HgIn2Te4 (I-42m) by SCAN => enthalpy of formation -0.34 eV atom⁻¹
Ga5AlAs4Sb2 (P1) by DFT-LDA => theoretical energy separation between the highest filled and lowest empty states 0.117 eV
NaHS (P21/m), neutral hydrogen vacancy defect, relative to the pure elements, supercell of 36 atoms by WC (remark: doubtful: it includes the strain energy of another functional's geometry) => formation enthalpy 1.62 eV
TaW3Si8 (Fmmm), As substituting for Si (next to 5 Si and 5 W), 1 in 16 by WC => density of states within about 0.4 eV of the Fermi energy 0.216 states/eV per atom
orthorhombic SnS (010) (Pnma), d_slab = 8.0 Å by HSE => ionization potential 5.47 eV; vs expt.: SnS (Pnma): ionisation energy = 4.71 eV (single crystal, 300 K, XPS)
cubic LuCu5, palladium replacing copper (16-fold site), 1 in every 20 substituted by r²SCAN => density of states within about 0.4 eV of the Fermi energy 0.469 states/eV per atom
rock-salt NaCl (Fm-3m), (110) surface, 16.1 Å film by HSE06@PBE => theoretical direct gap Eg,dir 5.611 eV; vs expt.: bulk NaCl (NaCl structure, Fm-3m): band gap = 8.5 eV (approximate value)
Sc2InGa3Al6P12 (P1) by r²SCAN (remark: doubtful: it includes the strain energy of another functional's geometry) => enthalpy of formation -0.67 eV atom⁻¹